Interstitial N in alpha-Al2O3 (R-3c) (charge 0, spin 1/2, about C1 symmetry, nucleus: Al with 5 O at 1.83 to 2.08 Å and 1 N at 1.92 Å, 1.92 Å from the atom with the most spin) was studied in DD-PBE0 on HSE06 geometries (remark: the isotropic part lacks core polarization), where its isotropic ²⁷Al HFCC equals -18.2 MHz and its b(²⁷Al) = (A_∥ − A_iso)/2 equals 0.65 MHz.